{"compound": "transition state in the aqueous oxidation of the Si-Ge bond of Si(GeH3)(OH)2-GeH3 (a cluster model of SiGe) by H2SO5", "system": "3 further explicit waters, etchant at 1 mol/L, its parts already together, one-step oxidation; at this point: Si-O forms, Ge-O forms, Si-Ge breaks, O-O breaks and 2 H transfers", "method": "ωB97M-V/SMD//B3LYP-D4", "remark": "a structure keeps a stray imaginary mode", "Wiberg bond index of the Si–Ge bond to the leaving group": 0.75, "IAO atomic charge at the Si centre [e]": 1.21, "net atomic charge of the leaving Ge from IAO population analysis [e]": 0.15, "Wiberg bond order of the Si–O bond being formed": 0.29}
{"compound": "TS3 for Si–Ge cleavage by HF in the SiGe cluster model SiH2F-GeH3 in aqueous solution", "system": "3 further explicit waters, etchant at 1 mol/L, associative path; at this point: 2 H transfers", "method": "ωB97M-V/SMD//B3LYP-D4", "Wiberg bond index of the Si–Ge bond to the leaving group": 0.08, "IAO atomic charge at the Si centre [e]": 1.48, "net atomic charge of the leaving Ge from IAO population analysis [e]": -0.36}
{"compound": "first transition state in the aqueous cleavage of the Si-Ge bond of Si(GeH3)(OH)2-GeH3 (a cluster model of SiGe) by HO2⁻ (keeping its O-O bond)", "system": "3 further explicit waters, etchant at 1 mol/L, associative path; at this point: Si-O forms", "method": "ωB97M-V/SMD//B3LYP-D4", "Wiberg bond index of the Si–Ge bond to the leaving group": 0.85, "IAO atomic charge at the Si centre [e]": 1.19, "net atomic charge of the leaving Ge from IAO population analysis [e]": 0.10, "Wiberg bond order of the Si–O bond being formed": 0.18}
{"compound": "second transition state for Si–Ge bond cleavage in SiH2(OH)-GeH3 (SiGe cluster model) by HF in aqueous solution", "system": "3 further explicit waters, etchant at 1 mol/L, associative path; at this point: Si-Ge breaks", "method": "ωB97M-V/SMD//B3LYP-D4", "Wiberg bond index of the Si–Ge bond to the leaving group": 0.16, "IAO atomic charge at the Si centre [e]": 1.40, "net atomic charge of the leaving Ge from IAO population analysis [e]": -0.36}
{"compound": "first transition state in the aqueous oxidation of the Si-Ge bond of SiH(GeH3)(OH)-GeH3 (a cluster model of SiGe) by HO2⁻", "system": "3 further explicit waters, etchant at 1 mol/L, multistep oxidation; at this point: Si-O forms", "method": "ωB97M-V/SMD//B3LYP-D4", "Wiberg bond index of the Si–Ge bond to the leaving group": 0.93, "IAO atomic charge at the Si centre [e]": 0.79, "net atomic charge of the leaving Ge from IAO population analysis [e]": 0.17, "Wiberg bond order of the Si–O bond being formed": 0.16}
{"compound": "first transition state in the aqueous oxidation of the Si-Ge bond of SiH(SiH3)2-GeH3 (a cluster model of SiGe) by H2O2", "system": "3 further explicit waters, etchant at 1 mol/L, multistep oxidation; at this point: Si-O forms and 2 H transfers", "method": "ωB97M-V/SMD//B3LYP-D4", "Wiberg bond index of the Si–Ge bond to the leaving group": 0.73, "IAO atomic charge at the Si centre [e]": 0.33, "net atomic charge of the leaving Ge from IAO population analysis [e]": 0.00, "Wiberg bond order of the Si–O bond being formed": 0.32}
{"compound": "the second transition state in the aqueous cleavage of the Si-Ge bond of Si(GeH3)F2-GeH3 (a cluster model of SiGe) by F⁻", "system": "3 further explicit waters, etchant at 1 mol/L, associative path; at this point: Si-Ge breaks", "method": "ωB97M-V/SMD//B3LYP-D4", "Wiberg bond index of the Si–Ge bond to the leaving group": 0.13, "IAO atomic charge at the Si centre [e]": 1.64, "net atomic charge of the leaving Ge from IAO population analysis [e]": -0.37}
{"compound": "intermediate in the aqueous oxidation of the Si-Ge bond of SiHF2-GeH3 (a cluster model of SiGe) by peracetic acid", "system": "3 further explicit waters, etchant at 1 mol/L, multistep oxidation; at this point: adduct", "method": "ωB97M-V/SMD//B3LYP-D4", "Wiberg bond index of the Si–Ge bond to the leaving group": 0.86, "IAO atomic charge at the Si centre [e]": 1.35, "net atomic charge of the leaving Ge from IAO population analysis [e]": 0.14, "Si-O WBO (newly formed bond)": 0.50}